Simulation summary

PdAs2 (Pa-3), (001) surface, 9.1 Å film
functional: GGA-PBE
DOS near E_F (about ±0.2 eV): 0.464 states/eV per atom

tetragonal TaZr2C3 (#139), (001) surface plane, 6.9 Å thin film
functional: GGA-PBEsol
DOS near E_F (about ±0.2 eV): 0.290 states/eV per atom

Ni3Ga (Pm-3m)
functional: WC
DOS near E_F (about ±0.2 eV): 0.902 states/eV per atom
mean Fermi velocity ⟨v_F⟩: 2.401 10⁵ m/s
spin polarization near the Fermi level: -41.19 %
highest spin magnetic moment among all atomic sites: 0.278 μ_B

antifluorite Be2B, (311) surface plane, 11.0 Å thin film
functional: r2SCAN meta-GGA
DOS near E_F (about ±0.2 eV): 0.296 states/eV per atom